DFT results

CeUH₂Br₄ (P6̄m2)
functional: r2SCAN+rVV10
nearest neighbours (Ce–H): 2.31 Å
nearest neighbours (U–H): 2.31 Å
nearest neighbours (U–Br): 3.02 Å
nearest neighbours (Ce–Br): 3.03 Å

Li₂MgPd₄Si (R3̄m)
functional: r2SCAN
nearest neighbours (Pd–Si): 2.45 Å
nearest neighbours (Li–Pd): 2.53 Å
nearest neighbours (Mg–Pd): 2.66 Å

LaFe₂B₆ (Immm)
functional: r2SCAN
nearest neighbours (B–B): 1.75 Å
nearest neighbours (Fe–B): 2.12 Å
nearest neighbours (La–B): 2.83 Å

TaRu₅ (P6̄2m)
functional: r2SCAN
nearest neighbours (Ru–Ru): 2.67 Å
nearest neighbours (Ta–Ru): 2.73 Å

LiTlHgS₂ (C2/m)
functional: r2SCAN+rVV10
nearest neighbours (Li–S): 2.39 Å
nearest neighbours (Hg–S): 2.45 Å
nearest neighbours (Tl–S): 3.15 Å

Cs₂PdBi₂ (Cmcm)
functional: r2SCAN+rVV10
nearest neighbours (Pd–Bi): 2.75 Å
nearest neighbours (Cs–Pd): 3.41 Å
nearest neighbours (Cs–Bi): 3.88 Å

UB₁₂H₁₂ (P31c)
functional: r2SCAN
nearest neighbours (B–H): 1.20 Å
nearest neighbours (U–H): 2.50 Å

MgPd₅P (P4/mmm)
functional: r2SCAN
nearest neighbours (Pd–P): 2.41 Å
nearest neighbours (Mg–Pd): 2.76 Å

KLa₅V₂O₁₃ (C2/m)
functional: r2SCAN
nearest neighbours (V–O): 1.68 Å
nearest neighbours (La–O): 2.30 Å
nearest neighbours (K–O): 2.72 Å

Gd₄Au₂O₉ (Pbcn)
functional: r2SCAN
nearest neighbours (Au–O): 1.98 Å
nearest neighbours (Gd–O): 2.29 Å

SrMnCl₆ (C2/c)
functional: r2SCAN+U+rVV10
nearest neighbours (Mn–Cl): 2.27 Å
nearest neighbours (Sr–Cl): 2.97 Å

Li₂AgPS₄ (Pmn2₁)
functional: r2SCAN
nearest neighbours (P–S): 2.05 Å
nearest neighbours (Li–S): 2.40 Å
nearest neighbours (Ag–S): 2.55 Å

YPd₃Ga₂ (P6/mmm)
functional: r2SCAN
nearest neighbours (Pd–Ga): 2.54 Å
nearest neighbours (Y–Ga): 3.19 Å

InCrSnCl₆ (P312)
functional: r2SCAN+U+rVV10
nearest neighbours (Cr–Cl): 2.37 Å
nearest neighbours (Sn–Cl): 2.83 Å
nearest neighbours (In–Cl): 3.09 Å

Fr₂LiEuI₆ (Fm3̄m)
functional: r2SCAN+rVV10
nearest neighbours (Li–I): 2.92 Å
nearest neighbours (Eu–I): 3.08 Å
nearest neighbours (Fr–I): 4.24 Å

ZrRh2Zn (P4/mmm)
functional: r2SCAN
nearest neighbours (Rh–Zn): 2.68 Å
nearest neighbours (Zr–Rh): 2.76 Å

CuFeAlO4 (C2221)
functional: r2SCAN+U
nearest neighbours (Al–O): 1.77 Å
nearest neighbours (Cu–O): 1.95 Å
nearest neighbours (Fe–O): 1.96 Å

Pb₄Sb₆S₁₃ (C2/m)
functional: r2SCAN+rVV10
nearest neighbours (Sb–S): 2.42 Å
nearest neighbours (Pb–S): 2.77 Å

TlAg₂SbCl₆ (R3̄)
functional: r2SCAN+rVV10
nearest neighbours (Sb–Cl): 2.66 Å
nearest neighbours (Ag–Cl): 2.67 Å
nearest neighbours (Tl–Cl): 3.14 Å

AgPd2Te4 (P2/m)
functional: r2SCAN+rVV10
nearest neighbours (Pd–Te): 2.67 Å
nearest neighbours (Ag–Pd): 2.80 Å

Na₃Ni₃IO₈ (R3̄m)
functional: r2SCAN+U
nearest neighbours (I–O): 1.89 Å
nearest neighbours (Ni–O): 2.04 Å
nearest neighbours (Na–O): 2.34 Å

ordered MgIn₃.₇₅Ga₀.₂₅ (P4/mmm)
functional: r2SCAN
nearest neighbours (In–Ga): 3.24 Å
nearest neighbours (In–In): 3.24 Å
nearest neighbours (Mg–In): 3.24 Å

Rb₂SrCeTe₄ (P2/m)
functional: r2SCAN+rVV10
nearest neighbours (Ce–Te): 3.07 Å
nearest neighbours (Sr–Te): 3.30 Å
nearest neighbours (Rb–Te): 3.57 Å

CaPd2In4 (Pnma)
functional: r2SCAN
nearest neighbours (Pd–In): 2.75 Å
nearest neighbours (Ca–In): 3.24 Å